Compound, System, Theory, Result
first transition state in the aqueous cleavage of the Si-H bond of SiH(GeH3)(OH)-H (a cluster model of SiGe) by water, "3 further explicit waters, in pure water, associative path; at this point: Si-O forms and 2 H transfers", B3LYP-D4/C-PCM, Si-H distance (bond to the leaving group) 1.487 Å; magnitude of the imaginary frequency 665 cm-1; Si-O distance (forming bond) 1.797 Å; angle between the forming bond and the bond to the leaving group 95 degrees
"second intermediate in the aqueous oxidation of the Si-H bond of Si(OH)-H on an edge of a ten-atom cage cut from silicon and capped with H, as on a (100) face (a cluster model of silicon) by H2O2 with HCl", "3 further explicit waters, etchant at 1 mol/L, its parts already together, multistep oxidation; at this point: adduct", B3LYP-D4/C-PCM, Si-H distance (bond to the leaving group) 1.479 Å
"transition state in the aqueous oxidation of the Si-H bond of Si-H at a corner of a ten-atom cage cut from silicon and capped with H, as on a (111) face (a cluster model of silicon) by H2O2 with HCl", "3 further explicit waters, etchant at 1 mol/L, its parts already together, one-step oxidation; at this point: Si-O forms, H-O forms, Si-H breaks, O-O breaks and 2 H transfers", B3LYP-D4/C-PCM, Si-H distance (bond to the leaving group) 1.575 Å; magnitude of the imaginary frequency 783 cm-1; Si-O distance (forming bond) 2.972 Å; angle between the forming bond and the bond to the leaving group 7 degrees
second transition state in the aqueous cleavage of the Si-H bond of SiH(GeH3)(OH)-H (a cluster model of SiGe) by OH⁻, "3 further explicit waters, etchant at 1 mol/L, associative path; at this point: Si-H breaks", B3LYP-D4/C-PCM, Si-H distance (bond to the leaving group) 2.265 Å; magnitude of the imaginary frequency 221 cm-1